Simulation summary

compound & system & theory & average Bader charge per Lu atom [e] & average Bader charge per Hf atom [e] & average Bader charge per O atom [e] \\
\hline
non-polar orthorhombic (Pbcn) HfO2 with Lu on 6.25% of the cation sites and compensating vacancies on 1.56% of the O sites & clamped to the polar phase's (001) plane at -2% biaxial strain, in its own lowest orientation, one quasi-random Hf30Lu2O63 cell & r²SCAN+rVV10 & 2.22 & 2.73 & -1.37 \\